* BaHgSe₂ (space group R3̄m): GGA-PBE electron effective mass 0.33 m_e
* SnSi₄C₅ (space group I4̄m2), ε_biax = +1.5% in the (100) plane: GFN1-xTB (tight binding) electron effective mass 0.45 m_e
* CHfSiO₆ (space group P1), ε_biax = +1% in the (100) plane: GGA-PBE electron effective mass 1.89 m_e
* Mg2CdZnO4 (space group Pm), +2.25% shear strain between [001] and [010]: r²SCAN electron effective mass 0.26 m_e
* LiBiI4 (space group Imma), +1% biaxial strain in the (001) plane, other dimensions held: PBE+D3(BJ) electron effective mass 0.39 m_e
* BAl₂PAs₂ (space group Imm2): WC electron effective mass 0.35 m_e
* S (space group P3₂21), ε_biax = +0.75% in the (0001) plane: r2SCAN+D4 electron effective mass 0.68 m_e
* Mg₅ZnO₆ (space group P31m), applied [112̄0]–[0001] shear of +1.5%: GGA-PBE electron effective mass 0.33 m_e
* BaCd2P2 (space group P-3m1): GGA-PBE (remark: doubtful) electron effective mass 0.15 m_e
* Sn₂Ge₂SeTe₃, ultrathin sheet, under an in-plane biaxial strain of +1.6%: LDA electron effective mass 0.37 m_e
* Sn₃Si₅ (space group C2/c): PW91 electron effective mass 0.15 m_e
* Y₂ScInN₄ (space group R3m), ε_biax = -4.5% in the (0001) plane: vdW-DF-C09 electron effective mass 0.31 m_e
* Li₂TaNbO₆ (space group R3̄): GGA-PBEsol electron effective mass 0.60 m_e
* 2H-SiC (space group P6₃mc): r²SCAN electron effective mass 0.35 m_e [experimental value: SiC (alpha, wurtzite, P63mc): electron mass = 0.6 m_e (300 K)]
* AlB₃N₄ (space group Imm2), pressure: 1.5 GPa: PBE+D3(BJ) electron effective mass 0.57 m_e
* ZrTiO₄ (space group P2/c), ε_biax = +2% in the (010) plane: GGA-PBE electron effective mass 0.77 m_e
* Al3P2As (space group P3m1): GGA-PBEsol electron effective mass 0.32 m_e
* antarcticite (CaH₁₂O₆Cl₂): AM05 electron effective mass 0.46 m_e
* GeSc₂Se₂Te₂ (space group I4̄m2), ε_biax = +2% in the (001) plane: GGA-PBE electron effective mass 0.52 m_e
* Ta₃NbO₁₀ (space group Amm2), under uniaxial strain of +0.5% in the [100] direction: GGA-PBEsol electron effective mass 0.84 m_e
* BaSrHf₂O₆ (space group P4/mmm), ε_biax = +1.6% in the (110) plane: MS2 electron effective mass 0.48 m_e
* Cs₂AlGaS₄ (space group C2), ε_biax = +1.2% in the (001) plane: GGA-PBEsol electron effective mass 0.36 m_e
* AlPb₂TaO₆ (space group Pmm2): GGA-PBE (remark: doubtful) electron effective mass 0.44 m_e
* cubic BaTiO₃ (space group Pm3̄m), under uniaxial strain of -1% in the [001] direction: LDA (remark: doubtful: the differences between the cells may be largely numerical noise or rounding) electron effective mass 0.54 m_e [experimental value: BaTiO3 (P4mm): electron mass = 6.5 m_e (n-type)]
* Li2MnCl4 (space group Fmmm), -1.5% biaxial strain in the (001) plane: GGA-PBE (remark: doubtful) electron effective mass 6.55 m_e
* ecandrewsite (ZnTiO₃): GGA-PBEsol (remark: doubtful) electron effective mass 3.26 m_e
* delafossite ScCuO2 (space group R-3m): LDA electron effective mass 0.65 m_e
* AlB₂N₃ (space group P6₃/mmc), pressure: 3 GPa: PBE+D3(BJ) electron effective mass 0.55 m_e
* orthorhombic perovskite MgGeO₃: LAK electron effective mass 0.40 m_e
* Sn9Pb3O16 (space group C222): r²SCAN electron effective mass 0.31 m_e
* Na₃ClI₂ (space group P3̄m1): GGA-PBE electron effective mass 0.33 m_e
* WSSe, ultrathin sheet, ε_xx = +4%, other strain components zero, x ∥ shortest lattice vector: GLLB-SC electron effective mass 0.28 m_e